(100) tetragonal intermetallic MoPtNi2 surface (I4/mmm, tetragonal), 3.7 Å thick layer / DFT (LDA) / average DOS within approximately ±0.2 eV of the Fermi level: 1.539 states/eV per atom
orthorhombic Pd3Sb2 (palladium antimonide) (Ibam, orthorhombic) / r2SCAN+rVV10 / volume: 18.9 Å³ per atom
(010) monoclinic FrSeO2F surface (P21/m, monoclinic), 13.2 Å thick layer / r2SCAN+D3(BJ)-ATM / electron affinity χ: 2.83 eV
trigonal Hf3Sn2S3Se7 (P3m1, trigonal), neutral V_{Se} defect (site 5 of 7), supercell of 45 atoms / DSH / calculated width of the largest electronic gap close to EF: 1.323 eV / calculated energy gap between occupied and unoccupied states: 1.323 eV
cubic Ra2LaOsO6 (radium lanthanum osmium oxide) (Fm-3m, cubic), (110) surface, 6.1 Å thick layer / HSEsol (remark: not the ground state; doubtful: this k-mesh is coarse for a metal) / IP: 3.58 eV
tetragonal intermetallic NiBi4 (P4/nbm, tetragonal) / DFT (PBEsol) / bulk modulus K: 58 GPa
tetragonal InBi3Te4 (indium bismuth telluride) (I4/mmm, tetragonal) / DFT (PBEsol) (remark: doubtful) / average DOS within approximately ±0.4 eV of the Fermi level: 0.502 states/eV per atom
FrZnBi (P-6m2), (11-20) surface, 9.4 Å film / optPBE-vdW (remark: doubtful: it includes the strain energy of another functional's geometry) / E_surf: 0.31 J m-2
hexagonal Ta3V3Si2Ge (P-6, hexagonal) / MS2 (remark: doubtful: it includes the strain energy of another functional's geometry) / ΔHf: -0.49 eV/atom
Sr2ZnNAs (P21/m), (010) surface, 6.0 Å film / DFT (PBEsol) / IP: 3.62 eV
intermetallic Co5Pt4, (110) slab, thickness ≈ 11 Å, indexed as {100} in the underlying cubic cell / hybrid DFT (HSE06) / calculated VBM–CBM gap: 0.00 eV
hexagonal HfTa3C2 (hafnium tantalum carbide) (P63/mmc, hexagonal), neutral O_{i} defect, supercell of 48 atoms / DFT (PBEsol) / average DOS within approximately ±0.4 eV of the Fermi level: 0.541 states/eV per atom
orthorhombic W2VReS8 (tungsten vanadium rhenium sulfide) (Pmm2, orthorhombic), Br_{S} defect (site 4 of 4), 1 out of 16 / MACE-MPA-0+D3(BJ) (machine-learned potential) / energy of substitution: 0.34 eV
ilmenite-type ZnSnO3, In_{Zn} defect, 1 out of 8 / DFT (r2SCAN) / a: 5.352 Å / unit cell dimension c: 14.20 Å / average distance from the impurity site to the 6 nearest atoms: 2.194 Å / change in cell volume per atom: 2.380 %
cubic La2O3 (Ia-3), Ta substituting for La (site 1 of 2), 1 in 16 / DFT (PBEsol) / energy of substitution: 3.74 eV
YZn2Ge2 (Cmcm), (001) surface, 7.9 Å film / HISS / calculated VBM–CBM gap: 0.00 eV
orthorhombic ZnTiO3 (zinc titanium oxide) (Cmc21, orthorhombic), (110) surface, 11.8 Å thick layer / HISS / electron affinity χ: 3.55 eV
tetragonal intermetallic Cr2Pd4AgAu (I4/mmm, tetragonal) / HISS (remark: doubtful: the cells may be in different spin or electronic states, so their differences needn't come from the stated change) / average DOS within approximately ±0.4 eV of the Fermi level: 0.251 states/eV per atom / spin polarization near EF: 9.16 % / max. atomic spin moment ms: 3.765 Bohr magnetons / formation energy referenced to the P4/mmm phases of CrPd2Au and CrPd2Ag: -53.91 meV/atom
orthorhombic intermetallic Ti3MoZn2 (Cmmm, orthorhombic) / optB88-vdW (remark: doubtful: it includes the strain energy of another functional's geometry) / ΔHf: -0.21 eV/atom
tetragonal Ba2MnZn2As2O2 (I4/mmm, tetragonal), neutral Ba_{Mn} defect, 36-atom simulation cell, with respect to the elemental phases / hybrid DFT (HSE06) (remark: doubtful: it includes the strain energy of another functional's geometry) / E_f: 1.27 eV
orthorhombic intermetallic FeCu3PtPd4 (Fmm2, orthorhombic) / DFT (PBEsol) / ΔHf: -0.10 eV/atom
InGe6Te8 (R-3), sheet, 2 layers / hybrid DFT (HSE06) / calculated VBM–CBM gap: 0.00 eV
monoclinic Al7P4As3 (Cm, monoclinic), neutral V_{Al} defect (site 4 of 7), supercell of 42 atoms / DFT (LDA) (remark: doubtful: the moment doesn't fit the electron count, so bands are partly filled on this k-mesh) / cell spin magnetic moment: 2.538 Bohr magnetons / max. atomic spin moment ms: 0.531 Bohr magnetons
tetragonal Mg2TiO4 (magnesium titanium oxide) (P4122, tetragonal), Sb_{Mg} defect (4-fold site), 1 out of 8 / mBJ / calculated width of the largest electronic gap close to EF: 1.850 eV / calculated energy gap between occupied and unoccupied states: 0.945 eV
(100) orthorhombic intermetallic Hf4RhPd surface (Cmmm, orthorhombic), 9.2 Å thick layer / DFT (r2SCAN) / E_surf: 1.94 J m-2
rhombohedral Zr2Nb2CN3 (R3m, rhombohedral) / hybrid DFT (HSE06) / average DOS within approximately ±0.2 eV of the Fermi level: 0.263 states/eV per atom
Li2PtF6 (P42/mnm), (100) surface, 4.6 Å film / PET-MAD-S 1.6 (machine-learned potential) / E_surf: 1.19 J m-2
triclinic Be2H3BO5 (P1, triclinic), neutral V_{O} defect (site 2 of 5), 33-atom simulation cell, with respect to the elemental phases / SevenNet-l3i5+D3(BJ) (machine-learned potential) / E_f: 7.00 eV
monoclinic MnV2S6 (manganese vanadium sulfide) (C2/m, monoclinic), 2D sheet, 2-layer-thick film / rVV10 (remark: doubtful) / mean NN distance: 2.317 Å / geometric thickness (center to center of the outermost atoms): 8.963 Å / mean layer spacing: 5.971 Å
tetragonal BaRu2AsP (I4mm, tetragonal), Ge_{As} defect, 1 out of 5 / DFT (r2SCAN) / a: 4.101 Å / unit cell dimension c: 12.29 Å / average distance from the impurity site to the 4 nearest atoms: 2.438 Å / change in cell volume per atom: -0.100 %
Mo2RhPt (P4/mmm), neutral Pt-on-Mo antisite, 32-atom cell, from the pure elements / PET-OMat-S (machine-learned potential) / E_f: 0.16 eV
(100) tetragonal NpAsS surface (P4/nmm, tetragonal), 7.6 Å thick layer / SOGGA / calculated VBM–CBM gap: 0.00 eV